We ran hybrid DFT (HSE06) on ScTa5 in P-62m (P = 1 GPa) and found that its theoretical E_gap is 0.00 eV.
When chalcopyrite CuBSe2 is calculated with GLLB-SC, the theoretical E_gap is 2.69 eV.
When Au8InSn2 in C2/m (ε_biax = -2.25% in the (001) plane) is calculated with hybrid DFT (HSE06), the theoretical E_gap is 0.00 eV.
When Ba6SSe3Te2 in C2/m is calculated with hybrid DFT (HSE06), the theoretical E_gap is 2.50 eV.